Relaxed structures from a DFT study of interstitial O near the interface of orthorhombic Hf0.5Zr0.5O2(100) on amorphous SiO2

They can include metastable forms and reference structures, such as a clean host or a free molecule. Learned potentials proposed many of the starting structures, and made any amorphous part.

A periodic cell (Hf25O175Si37Zr25, charge -1, net moment 1 μB), relaxed in r2SCAN:
262
Lattice="11.3069 0 0 0.0483 11.343 0 0 0 25.8547" pbc="T T T"
O 9.661 8 0.017
O 6.686 1.093 0.109
O 2.868 6.018 0.119
O 11.148 10.263 0.064
O 4.924 7.643 0.2
O 9.273 1.863 0.292
O 0.336 6.809 0.313
O 7.228 8.848 0.298
O 4.841 4.12 0.375
O 2.408 10.921 0.357
Zr 9.116 4.132 0.936
Zr 2.382 1.829 0.966
Hf 1.1 5.005 0.964
Hf 3.519 9.303 1.022
Hf 5.863 2.775 1.329
Zr 4.609 5.842 1.292
Zr 11.234 8.613 1.252
Zr 6.791 10.748 1.252
Hf 8.204 7.388 1.404
Hf 10.407 0.578 1.478
O 4.229 1.553 1.751
O 10.924 3.725 1.823
O 6.58 6.164 1.797
O 8.72 10.722 1.767
O 1.825 8.483 1.863
O 7.648 3.341 2.395
O 5.297 10.061 2.371
O 0.908 1.058 2.456
O 2.011 3.372 2.45
O 3.115 5.552 2.6
O 8.887 5.594 2.555
O 4.1 7.88 2.582
O 9.843 7.929 2.579
O 6.459 1.035 2.728
O 10.95 10.239 2.749
O 0.671 6.154 2.898
O 5.249 3.966 2.971
O 2.999 10.709 3.031
O 9.774 1.692 3.079
O 7.431 8.545 3.09
Zr 4.587 0.488 3.627
Zr 0.254 2.841 3.614
Zr 7.029 5.095 3.612
Zr 2.378 7.323 3.62
Hf 5.538 8.51 3.899
Zr 9.14 9.63 3.884
Hf 7.941 1.88 4.003
Hf 3.431 4.081 4.01
Hf 10.299 6.273 4.008
Hf 1.227 10.856 3.98
O 5.541 6.324 4.258
O 3.483 1.979 4.428
O 10.319 4.232 4.515
O 1.195 8.79 4.475
O 8.145 11.274 4.502
O 0.504 1.256 5.022
O 5.194 10.3 5.02
O 7.282 3.59 5.071
O 2.767 5.805 5.106
O 9.699 7.971 5.055
O 1.672 3.546 5.229
O 8.414 5.836 5.174
O 3.787 8.122 5.166
O 6.151 1.372 5.323
O 10.672 10.359 5.34
O 4.626 4.218 5.739
O 0.242 6.48 5.701
O 2.529 11.078 5.687
O 9.18 2.062 5.766
O 6.273 7.995 5.79
O 7.846 9.297 5.755
Zr 4.624 6.385 6.22
Zr 2.333 1.794 6.27
Zr 9.113 4.105 6.308
Zr 0.084 8.601 6.288
Zr 6.893 11.054 6.325
Hf 10.375 0.661 6.627
Hf 8.067 7.388 6.583
Hf 3.708 9.678 6.591
Hf 5.858 2.944 6.687
Hf 1.41 5.129 6.658
O 6.423 5.946 7.103
O 1.953 8.586 7.13
O 4.15 1.73 7.178
O 10.968 3.99 7.17
O 8.688 11.039 7.323
O 0.852 1.137 7.591
O 5.46 10.264 7.65
O 3.192 5.681 7.692
O 9.906 7.986 7.669
O 7.667 3.431 7.758
O 8.806 5.717 7.841
O 4.306 8.004 7.846
O 11.05 10.234 7.844
O 6.529 1.205 8.002
O 2.025 3.404 7.95
O 0.776 6.288 8.338
O 7.517 8.52 8.353
O 3.095 10.817 8.369
O 9.811 1.805 8.465
O 5.248 3.887 8.492
Zr 6.952 5.213 8.944
Zr 2.533 7.45 8.862
Zr 9.242 9.749 8.876
Zr 4.752 0.667 8.971
Zr 0.201 2.917 8.96
Hf 1.242 10.838 9.136
Hf 10.228 6.461 9.178
Hf 5.717 8.728 9.287
Hf 7.963 1.942 9.365
Hf 3.434 4.064 9.363
O 5.694 6.622 9.68
O 1.228 8.781 9.656
O 10.332 4.393 9.834
O 3.542 1.986 10.011
O 8.319 11.3 10.034
O 0.675 1.23 10.104
O 2.74 5.853 10.271
O 9.62 8.185 10.26
O 5.178 10.489 10.262
O 7.322 3.712 10.446
O 8.429 6.005 10.411
O 10.733 10.407 10.368
O 3.907 8.234 10.553
O 6.207 1.477 10.662
O 1.618 3.573 10.651
O 11.331 6.58 11.025
O 7.029 8.972 10.961
O 4.673 4.325 11.083
O 2.278 10.846 11.134
O 9.191 2.237 11.17
Zr 2.19 1.567 11.525
Zr 9.068 4.311 11.505
Zr 4.471 6.432 11.457
Zr 0.161 8.699 11.451
Hf 9.985 0.426 11.675
Zr 6.763 10.985 11.701
Hf 8.259 7.589 11.841
Hf 1.25 5.301 11.861
Hf 5.921 3.065 12.127
O 6.408 6.411 12.164
O 1.851 8.251 12.315
Hf 3.375 9.53 12.317
O 10.886 4.028 12.529
O 0.274 1.505 12.614
O 8.48 11.136 12.645
O 3.023 5.836 12.857
O 9.913 8.211 12.899
O 3.48 1.003 12.991
O 8.798 5.839 13.014
O 10.999 10.362 12.958
O 5.183 10.406 13.114
O 6.097 1.291 13.174
O 4.635 7.775 13.2
O 1.909 3.295 13.285
O 7.462 3.835 13.256
Si 0.294 2.895 13.413
O 7.315 8.323 13.548
O 4.548 3.437 13.609
Si 6.129 7.276 13.578
Si 4.803 0.521 13.805
O 0.808 5.885 13.793
Si 10.354 9.312 14.026
Si 7.824 5.183 14.158
O 2.723 9.889 14.194
Si 2.286 6.15 14.341
Si 3.171 3.53 14.401
O 6.505 6.06 14.631
O 0.316 8.753 14.845
O 11.053 2.713 14.875
O 9.217 9.628 15.138
O 2.893 4.907 15.197
O 2.544 7.466 15.222
Si 1.89 8.956 15.196
O 4.756 0.674 15.437
O 2.858 2.369 15.498
O 8.701 4.994 15.503
O 0.368 0.305 15.971
Si 11.08 1.784 16.191
Si 4.093 1.835 16.387
O 9.521 7.368 16.466
O 9.525 1.595 16.595
O 5.06 3.146 16.564
Si 9.222 8.962 16.627
Si 9.416 5.779 16.736
O 1.797 9.576 16.719
O 10.815 5.026 17.065
Si 0.55 10.515 17.15
O 0.562 2.644 17.312
O 7.503 3.061 17.354
O 7.792 9.164 17.422
O 10.455 9.702 17.404
Si 6.04 3.564 17.778
O 3.658 1.405 17.898
Si 8.72 2.163 17.869
Si 11.1 3.817 18.123
O 8.637 5.565 18.122
O 6.093 5.143 18.168
O 0.78 0.034 18.5
O 8.129 0.91 18.684
O 9.755 3.092 18.714
Si 7.087 8.917 18.889
Si 7.337 5.805 19.012
O 5.564 2.725 19.077
O 5.477 9.078 19.186
O 0.683 4.333 19.341
O 7.31 7.379 19.28
Si 4.238 1.845 19.368
O 1.306 6.906 19.684
O 7.818 9.935 19.911
Si 8.463 0.043 20
O 0.609 9.388 20.026
Si 0.331 10.961 19.982
O 4.669 0.521 20.162
O 10.082 11.224 20.17
O 3.29 2.669 20.412
O 7.473 5.067 20.435
Si 1.165 5.446 20.377
O 3.116 8.719 20.438
Si 1.572 8.242 20.568
Si 4.723 8.798 20.62
O 2.622 5.103 20.951
O 1.023 0.445 21.136
O 5.076 4.377 21.21
O 7.942 0.867 21.26
O 5.253 7.448 21.345
Si 3.567 3.914 21.453
O 0.16 5.554 21.647
Si 4.676 0.155 21.747
Si 6.582 4.616 21.703
O 5.098 9.937 21.715
O 1.05 7.97 22.081
O 7.217 3.249 22.254
O 3.252 0.371 22.418
Si 7.224 1.656 22.436
Si 1.683 0.651 22.585
O 5.724 1.072 22.565
O 6.513 5.76 22.849
Si 0.439 6.648 22.822
Si 5.491 7.022 22.898
O 3.383 3.674 23.048
O 1.4 2.144 23.146
O 4.09 6.69 23.612
O 10.395 6.806 23.683
O 1.164 10.935 23.683
O 8.094 1.395 23.777
O 1.617 6.221 23.822
O 6.203 8.208 23.76
Si 2.502 2.857 24.15
Si 2.828 6.956 24.632
O 3.29 1.726 24.969
O 2.662 8.487 25.114
Si 7.915 1.92 25.274
Si 10.19 6.466 25.277
Si 5.873 8.678 25.259
Si 1.081 11.106 25.277
O 1.859 3.591 25.496
O 10.689 4.82 25.512
O 7.437 3.426 25.61
O 5.186 10.107 25.591
O 0.542 1.23 25.798
O 8.637 5.91 25.803

A periodic cell (Hf25O175Si37Zr25), relaxed in r2SCAN:
262
Lattice="11.3069 0 0 0.0483 11.343 0 0 0 25.8547" pbc="T T T"
O 9.679 7.997 0.004
O 11.177 10.283 0.022
O 6.73 1.071 0.15
O 2.872 6.013 0.158
O 4.94 7.653 0.219
O 9.304 1.89 0.282
O 0.339 6.789 0.311
O 7.258 8.841 0.257
O 4.87 4.119 0.4
O 2.438 10.924 0.362
Zr 2.419 1.853 0.946
Zr 9.11 4.131 0.944
Hf 1.093 4.985 0.939
Hf 3.548 9.302 1.046
Zr 11.29 8.62 1.181
Zr 4.641 5.846 1.295
Zr 6.835 10.699 1.267
Hf 10.467 0.622 1.434
Hf 5.911 2.783 1.353
Hf 8.231 7.405 1.407
O 8.801 10.739 1.738
O 4.254 1.591 1.762
O 10.917 3.692 1.816
O 6.596 6.201 1.851
O 1.853 8.457 1.874
O 7.694 3.324 2.431
O 2.03 3.421 2.433
O 5.324 10.08 2.395
O 0.944 1.101 2.455
O 8.9 5.62 2.581
O 4.14 7.911 2.635
O 9.916 7.943 2.562
O 6.487 1.03 2.733
O 3.201 5.59 2.659
O 11.048 10.248 2.675
O 0.698 6.132 2.93
O 5.293 4.02 2.997
O 7.489 8.669 2.983
O 3.023 10.723 3.014
O 9.793 1.622 3.108
Zr 4.605 0.518 3.6
Zr 0.269 2.883 3.607
Zr 7.063 5.112 3.65
Zr 2.407 7.336 3.622
Zr 9.288 9.715 3.722
Hf 5.629 8.557 3.933
Hf 7.952 1.817 4.028
Hf 3.443 4.096 4.02
Hf 10.309 6.32 4.022
Hf 1.273 10.897 3.972
O 3.51 1.995 4.44
O 5.76 6.484 4.425
O 10.346 4.271 4.509
O 1.221 8.809 4.493
O 8.068 11.095 4.504
O 0.561 1.322 5.024
O 5.067 10.342 5.024
O 7.303 3.559 5.068
O 2.761 5.825 5.123
O 9.567 8.108 5.065
O 1.695 3.577 5.224
O 8.464 5.847 5.223
O 3.912 8.095 5.246
O 6.197 1.291 5.336
O 10.742 10.455 5.255
O 9.234 2.061 5.721
O 4.674 4.236 5.731
O 0.195 6.544 5.72
O 6.803 8.671 5.68
O 2.488 11.09 5.713
Zr 6.788 10.803 6.225
Zr 2.362 1.836 6.277
Zr 9.117 4.097 6.304
Zr 4.58 6.356 6.277
Zr 0.047 8.672 6.276
Hf 10.503 0.742 6.581
Hf 8.117 7.421 6.626
Hf 3.636 9.674 6.627
Hf 5.874 2.87 6.678
Hf 1.375 5.151 6.658
O 8.661 9.91 6.767
O 6.434 6.19 7.097
O 1.906 8.575 7.134
O 4.154 1.719 7.188
O 10.972 3.974 7.158
O 8.67 11.275 7.275
O 0.902 1.153 7.617
O 7.639 3.428 7.726
O 3.159 5.671 7.697
O 9.952 7.899 7.69
O 5.429 10.214 7.682
O 10.995 10.274 7.814
O 2.021 3.413 7.94
O 8.786 5.684 7.852
O 4.272 7.982 7.867
O 6.495 1.194 8.026
O 9.799 1.809 8.422
O 5.244 3.95 8.435
O 0.772 6.232 8.371
O 7.5 8.416 8.433
O 3.071 10.794 8.39
Zr 6.943 5.226 8.925
Zr 2.503 7.429 8.893
Zr 9.204 9.684 8.904
Zr 4.75 0.641 8.996
Zr 0.204 2.916 8.973
Hf 1.213 10.828 9.149
Hf 10.223 6.42 9.201
Hf 5.682 8.69 9.327
Hf 7.942 1.931 9.359
Hf 3.438 4.054 9.361
O 1.194 8.77 9.644
O 5.66 6.586 9.695
O 10.317 4.364 9.841
O 3.53 1.976 9.998
O 8.282 11.261 9.973
O 0.633 1.22 10.116
O 2.728 5.831 10.278
O 9.606 8.175 10.257
O 5.145 10.464 10.293
O 7.304 3.706 10.421
O 8.415 5.989 10.42
O 10.716 10.386 10.363
O 1.605 3.553 10.645
O 3.89 8.208 10.561
O 6.198 1.458 10.668
O 11.316 6.568 11.038
O 7.01 8.954 10.98
O 4.659 4.295 11.078
O 2.249 10.837 11.128
O 9.164 2.208 11.157
Zr 2.18 1.556 11.529
Zr 9.039 4.287 11.514
Zr 4.452 6.404 11.478
Zr 0.155 8.687 11.467
Hf 10.005 0.418 11.673
Zr 6.753 10.967 11.712
Hf 1.23 5.277 11.873
Hf 8.243 7.571 11.862
Hf 5.909 3.046 12.135
O 6.392 6.392 12.172
O 1.852 8.241 12.299
Hf 3.374 9.53 12.318
O 10.868 4.001 12.53
O 0.272 1.489 12.624
O 8.486 11.116 12.612
O 3.003 5.812 12.862
O 9.9 8.204 12.9
O 3.484 0.975 12.971
O 8.786 5.821 13.016
O 10.996 10.346 12.957
O 5.187 10.386 13.128
O 6.096 1.274 13.178
O 7.457 3.819 13.248
O 4.622 7.757 13.205
O 1.897 3.28 13.285
Si 0.281 2.879 13.427
O 4.533 3.419 13.603
Si 6.113 7.253 13.592
O 7.303 8.296 13.562
Si 4.802 0.504 13.812
O 0.791 5.865 13.797
Si 10.347 9.302 14.033
Si 7.817 5.164 14.167
O 2.714 9.875 14.182
Si 3.16 3.512 14.407
Si 2.27 6.129 14.35
O 6.489 6.03 14.635
O 0.316 8.733 14.832
O 11.039 2.694 14.885
O 9.215 9.624 15.144
O 2.879 4.888 15.202
O 2.542 7.451 15.212
Si 1.887 8.94 15.19
O 4.753 0.667 15.437
O 2.85 2.346 15.493
O 8.7 4.982 15.503
O 0.364 0.289 15.976
Si 11.067 1.763 16.205
Si 4.091 1.829 16.389
O 9.524 7.359 16.449
O 9.513 1.569 16.605
O 5.046 3.152 16.552
Si 9.224 8.95 16.634
Si 9.417 5.772 16.735
O 1.803 9.557 16.707
O 10.813 5.012 17.06
Si 0.56 10.495 17.151
O 0.548 2.626 17.323
O 7.494 3.072 17.32
O 7.798 9.151 17.433
O 10.465 9.681 17.403
Si 6.036 3.578 17.76
O 3.664 1.396 17.897
Si 8.696 2.164 17.861
Si 11.086 3.806 18.125
O 8.638 5.575 18.121
O 6.096 5.155 18.157
O 0.87 11.335 18.502
O 8.073 0.932 18.685
O 9.733 3.092 18.707
Si 7.085 8.915 18.9
Si 7.338 5.808 19.013
O 5.566 2.741 19.06
O 5.471 9.067 19.186
O 0.668 4.324 19.343
O 7.311 7.38 19.305
Si 4.254 1.846 19.359
O 1.278 6.903 19.688
O 7.805 9.949 19.915
Si 8.45 0.059 19.986
Si 0.322 10.954 19.975
O 0.561 9.377 20.076
O 10.075 11.255 20.098
O 4.714 0.53 20.151
O 3.296 2.661 20.401
O 7.478 5.058 20.431
Si 1.162 5.437 20.372
O 3.092 8.728 20.412
Si 1.555 8.236 20.573
Si 4.699 8.793 20.61
O 2.631 5.103 20.924
O 1.003 0.449 21.129
O 5.082 4.373 21.2
O 7.975 0.878 21.27
O 5.204 7.439 21.347
Si 3.572 3.914 21.43
Si 4.692 0.157 21.731
Si 6.584 4.615 21.699
O 0.179 5.526 21.662
O 5.074 9.93 21.709
O 1.082 7.941 22.1
O 7.214 3.252 22.269
O 3.265 0.412 22.381
Si 7.237 1.657 22.438
Si 1.694 0.661 22.558
O 5.747 1.05 22.568
O 6.505 5.765 22.841
Si 0.455 6.624 22.83
Si 5.471 7.016 22.893
O 3.385 3.682 23.029
O 1.401 2.145 23.14
O 4.09 6.677 23.646
O 10.402 6.784 23.681
O 6.179 8.214 23.747
O 1.216 10.934 23.666
O 8.101 1.399 23.787
O 1.614 6.2 23.858
Si 2.511 2.86 24.126
Si 2.826 6.944 24.658
O 3.308 1.739 24.957
O 2.656 8.476 25.149
Si 5.881 8.679 25.249
Si 7.928 1.91 25.284
Si 10.188 6.454 25.269
Si 1.131 11.112 25.254
O 1.871 3.595 25.478
O 10.683 4.806 25.517
O 7.434 3.413 25.639
O 5.207 10.107 25.621
O 0.59 1.239 25.78
O 8.638 5.908 25.814

A periodic cell (Hf25O175Si37Zr25), relaxed in r2SCAN:
262
Lattice="11.3069 0 0 0.0483 11.343 0 0 0 25.8547" pbc="T T T"
O 9.654 8.003 0.013
O 6.701 1.083 0.135
O 2.86 6.016 0.128
O 11.149 10.275 0.064
O 4.926 7.643 0.182
O 9.28 1.879 0.295
O 0.319 6.799 0.32
O 7.233 8.847 0.268
O 4.853 4.115 0.384
O 2.412 10.918 0.35
Zr 9.104 4.131 0.943
Hf 1.08 4.987 0.935
Zr 2.393 1.835 0.957
Hf 3.511 9.282 0.966
Zr 11.232 8.615 1.235
Hf 5.876 2.773 1.342
Zr 4.611 5.841 1.277
Zr 6.801 10.72 1.254
Hf 8.2 7.404 1.407
Hf 10.421 0.596 1.464
O 4.231 1.575 1.772
O 10.913 3.727 1.829
O 6.559 6.218 1.847
O 8.745 10.739 1.766
O 1.819 8.488 1.857
O 5.257 10.075 2.336
O 7.65 3.342 2.408
O 2.009 3.389 2.442
O 0.913 1.065 2.46
O 3.145 5.561 2.619
O 8.867 5.607 2.58
O 4.086 7.875 2.558
O 9.845 7.933 2.58
O 6.469 1.015 2.738
O 10.964 10.24 2.744
O 0.677 6.16 2.915
O 5.26 3.999 2.989
O 7.428 8.671 3.02
O 9.776 1.68 3.091
O 2.997 10.727 3.062
Zr 4.577 0.503 3.627
Zr 0.258 2.846 3.614
Zr 7.025 5.11 3.641
Zr 2.366 7.319 3.6
Hf 5.517 8.554 3.82
Zr 9.178 9.675 3.831
Hf 7.94 1.869 3.999
Hf 3.419 4.085 4.009
Hf 10.292 6.282 4.017
Hf 1.231 10.872 3.987
O 3.477 1.992 4.439
O 5.624 6.413 4.358
O 10.333 4.229 4.517
O 1.222 8.792 4.489
O 8.141 11.245 4.545
O 0.502 1.268 5.036
O 5.213 10.306 5.013
O 7.288 3.588 5.072
O 2.753 5.823 5.112
O 9.651 8.01 5.064
O 1.674 3.556 5.234
O 8.461 5.806 5.217
O 3.883 8.121 5.192
O 6.128 1.401 5.309
O 10.686 10.362 5.327
O 6.649 8.162 5.581
O 4.634 4.245 5.736
O 0.215 6.495 5.718
O 2.526 11.087 5.702
O 9.161 2.037 5.772
O 7.622 9.222 5.775
Zr 2.326 1.805 6.284
Zr 9.126 4.067 6.312
Zr 4.587 6.369 6.25
Zr 0.098 8.613 6.285
Zr 6.862 11.127 6.345
Hf 10.373 0.647 6.633
Hf 3.703 9.69 6.596
Hf 5.848 2.959 6.69
Hf 1.393 5.133 6.667
Hf 8.195 7.316 6.663
O 6.435 6.074 7.106
O 1.965 8.578 7.127
O 4.152 1.736 7.186
O 10.974 3.977 7.174
O 8.682 10.955 7.264
O 0.85 1.129 7.604
O 5.467 10.257 7.641
O 3.178 5.676 7.699
O 9.945 7.962 7.687
O 7.646 3.448 7.754
O 4.328 7.995 7.829
O 11.045 10.23 7.847
O 8.828 5.69 7.87
O 6.531 1.216 7.997
O 2.02 3.401 7.956
O 7.532 8.49 8.348
O 9.794 1.795 8.448
O 0.786 6.274 8.356
O 3.099 10.81 8.38
O 5.242 3.93 8.475
Zr 2.542 7.454 8.876
Zr 9.232 9.747 8.896
Zr 4.748 0.665 8.987
Zr 0.201 2.905 8.971
Zr 6.946 5.224 8.952
Hf 1.241 10.834 9.147
Hf 10.256 6.443 9.22
Hf 5.729 8.717 9.292
Hf 7.961 1.953 9.381
Hf 3.426 4.063 9.379
O 5.691 6.62 9.687
O 1.224 8.773 9.653
O 10.336 4.38 9.848
O 3.54 1.982 10.012
O 8.308 11.3 10.002
O 0.66 1.225 10.117
O 2.737 5.852 10.279
O 9.629 8.178 10.264
O 5.186 10.482 10.255
O 7.317 3.718 10.447
O 8.431 5.999 10.421
O 10.731 10.402 10.373
O 3.911 8.232 10.539
O 6.204 1.477 10.656
O 1.621 3.565 10.657
O 7.046 8.972 10.945
O 11.334 6.571 11.048
O 4.672 4.322 11.082
O 2.271 10.843 11.135
O 9.185 2.23 11.169
Zr 2.188 1.562 11.539
Zr 9.061 4.308 11.524
Zr 4.464 6.433 11.467
Zr 0.166 8.697 11.466
Hf 10.005 0.427 11.684
Zr 6.764 10.982 11.701
Hf 1.254 5.288 11.885
Hf 8.263 7.587 11.852
Hf 5.915 3.064 12.139
O 6.403 6.416 12.164
O 1.863 8.24 12.304
Hf 3.377 9.531 12.33
O 10.883 4.019 12.543
O 0.28 1.502 12.625
O 8.487 11.128 12.625
O 3.03 5.825 12.87
O 9.918 8.208 12.903
O 3.487 0.988 12.985
O 8.794 5.839 13.021
O 11.004 10.355 12.965
O 5.194 10.402 13.111
O 6.103 1.286 13.169
O 4.632 7.782 13.195
O 1.905 3.29 13.296
O 7.458 3.839 13.255
Si 0.29 2.888 13.434
O 7.311 8.331 13.54
O 4.542 3.426 13.608
Si 6.127 7.282 13.58
Si 4.812 0.515 13.808
O 0.816 5.875 13.808
Si 10.361 9.304 14.039
Si 7.82 5.185 14.169
O 2.724 9.882 14.194
Si 3.171 3.517 14.416
Si 2.295 6.138 14.359
O 6.5 6.066 14.631
O 0.329 8.736 14.839
O 11.04 2.693 14.887
O 9.225 9.62 15.147
O 2.899 4.894 15.211
O 2.562 7.46 15.223
Si 1.898 8.945 15.203
O 4.763 0.668 15.435
O 2.857 2.348 15.498
O 8.695 4.989 15.508
O 0.367 0.287 15.978
Si 11.068 1.761 16.206
Si 4.095 1.822 16.392
O 9.53 7.357 16.46
O 9.514 1.565 16.607
O 5.05 3.143 16.559
Si 9.228 8.948 16.638
Si 9.418 5.77 16.742
O 1.807 9.562 16.72
O 10.812 5.006 17.063
Si 0.56 10.498 17.158
O 0.551 2.623 17.324
O 7.495 3.059 17.334
O 7.799 9.149 17.43
O 10.467 9.682 17.409
Si 6.036 3.565 17.771
O 3.664 1.388 17.899
Si 8.7 2.153 17.868
Si 11.087 3.8 18.128
O 8.639 5.565 18.127
O 6.094 5.143 18.159
O 0.809 0.003 18.508
O 8.083 0.917 18.69
O 9.736 3.082 18.712
Si 7.084 8.908 18.896
Si 7.335 5.799 19.014
O 5.561 2.728 19.07
O 5.47 9.067 19.18
O 0.667 4.317 19.346
O 7.306 7.372 19.296
Si 4.243 1.838 19.367
O 1.279 6.895 19.686
O 7.808 9.933 19.916
Si 8.449 0.043 19.994
Si 0.321 10.951 19.982
O 0.571 9.374 20.064
O 10.073 11.241 20.122
O 4.687 0.522 20.166
O 3.285 2.659 20.405
O 7.47 5.047 20.43
Si 1.147 5.434 20.377
O 3.095 8.713 20.414
Si 1.556 8.23 20.57
Si 4.702 8.785 20.605
O 2.606 5.094 20.952
O 1.003 0.441 21.138
O 5.066 4.375 21.198
O 7.955 0.857 21.273
O 5.22 7.43 21.331
Si 3.559 3.908 21.44
Si 4.675 0.141 21.746
Si 6.572 4.601 21.695
O 0.144 5.537 21.65
O 5.072 9.918 21.71
O 1.069 7.942 22.095
O 7.194 3.233 22.259
O 3.249 0.376 22.41
Si 7.221 1.641 22.44
Si 1.679 0.646 22.575
O 5.731 1.036 22.58
O 6.501 5.748 22.84
Si 0.43 6.627 22.822
Si 5.476 7.005 22.878
O 3.384 3.667 23.04
O 1.397 2.134 23.151
O 4.08 6.67 23.61
O 10.387 6.8 23.685
O 6.192 8.196 23.735
O 1.168 10.93 23.68
O 8.092 1.394 23.787
O 1.596 6.185 23.837
Si 2.505 2.852 24.138
Si 2.816 6.929 24.619
O 3.298 1.733 24.975
O 2.646 8.466 25.098
Si 5.875 8.675 25.229
Si 7.915 1.916 25.28
Si 10.175 6.464 25.274
Si 1.085 11.111 25.269
O 1.856 3.589 25.486
O 10.67 4.812 25.509
O 7.428 3.419 25.627
O 5.188 10.101 25.571
O 0.553 1.235 25.798
O 8.625 5.913 25.823
